TaNbRh$_{2}$In (space group Cmcm) | r2SCAN+rVV10 (remark: doubtful: it includes the strain energy of another functional's geometry) | energy of mixing ΔE$_{mix}$ (reference states: Ta$_{2}$Rh$_{2}$In and Nb$_{2}$Rh$_{2}$In, both in space group I4/mmm) 3.527 meV/atom